A surface Ni atom (bonded to 4 Si, and to Cl and Mo of the adsorbate; 0.3 Å above the adsorbate-free surface's top heavy atom) beside intact adsorbed MoOCl4 on clean (010)-oriented NiSi surface (Pnma convention, b shorter than a and c) (coverage 0.89 per nm²) was studied in r²SCAN+rVV10 (remark: the thin slab distorts; the surface is metastable, as it has a lower form; at best metastable, as a reacted form is lower), where its Ni-Si bond length (min) equals 2.26 angstrom, its longest Ni–Si bond equals 2.34 angstrom, its nickel–chlorine bond distance to the adsorbate equals 2.23 angstrom and its nickel–molybdenum bond distance to the adsorbate equals 2.76 angstrom.